Computed values

We ran transition-state theory on optB88-vdW//r2SCAN+rVV10 on the reaction Ru(EtCp)(dmpd) → C14H19Ru* + H* (by C-H scission; Ru(EtCp)(dmpd) = (2,4-dimethylpentadienyl)(ethylcyclopentadienyl)ruthenium) at a full inhibitor layer of acetylacetone (enol) (bound by Hacac → C5H7O2* + ½ H2; 2.7 per nm²), less one molecule per cell, on clean copper (111) surface (A = 1.48 nm², P = 10 Pa) (remark: not checked against measurements; assumes that the H is carried off; the inhibitors move aside, over an unknown barrier; with estimated vibrations) and found that its log10(r_net / s⁻¹) per site at 150 °C, competing reactions neglected is -5.2, its log10(r_net / s⁻¹) per site at 250 °C, competing reactions neglected is -4.3 and its log10(r_net / s⁻¹) per site at 350 °C, competing reactions neglected is -3.8. We ran transition-state theory on optB88-vdW//r2SCAN+rVV10 on H2O adsorbed on a full inhibitor layer of ethanol (bound by EtOH + OH* → C2H5O* + H2O; 4.5 per nm²) on m-ZrO2(-111) hydroxylated with 4.5 bridging OH nm⁻² (in-plane cell area 1.33 nm²) (remark: r2SCAN+rVV10 missed its lab check on layers' densities and losses) and found that its Arrhenius E_a for molecular desorption at 250 °C is 1.06 eV, its log10 of the rate coefficient for molecular desorption in s⁻¹ at 150 °C is 4.2, its log10 of the rate coefficient for molecular desorption in s⁻¹ at 250 °C is 6.6, its log10 of the rate coefficient for molecular desorption in s⁻¹ at 350 °C is 8.3 and its log10 of the rate coefficient for molecular desorption in s⁻¹ at 450 °C is 9.5.